{"compound": "AuAg₃", "space_group": "Cmmm", "system": "+3% uniaxial strain along [001]", "method": "WC", "remark": "doubtful", "mean Fermi velocity [10⁵ m/s]": 11.30}